Calculated properties

InAlAsP (Pmm2) was studied in PET-OMat-S (machine-learned potential), where its formation energy equals -0.4 eV per atom.
Within PET-MAD-S 1.6 (machine-learned potential), a sheet of Ge2SbScSe5 (remark: doubtful: it includes the strain energy of another functional's geometry) is found to have a formation energy of -0.7 eV per atom.
Within r²SCAN, CoPt2Ni (Pmmm) (remark: doubtful: it includes the strain energy of another functional's geometry) is found to have a formation energy of -0.1 eV per atom.
Within MACE-MPA-0 (machine-learned potential), IrCoSi2 (Pmc21) is found to have a formation energy of -0.6 eV per atom.
Within GGA-PBEsol, dicalcium nitride (Ca2N) (R-3m) is found to have a formation energy of -0.9 eV per atom.
Within GGA-PBE, Pt2GeSi (Pmn21) (remark: doubtful: it includes the strain energy of another functional's geometry) is found to have a formation energy of -0.6 eV per atom.
Within GGA-PBEsol, Mn6InGaC2 (R-3m) (superlattice with 2/2 periodicity) is found to have a formation energy of -0.1 eV per atom.
HgPbMg2Se4 (P3m1) (2 + 2 superlattice) was studied in GGA-PBE (remark: doubtful: it includes the strain energy of another functional's geometry), where its formation energy equals -0.8 eV per atom.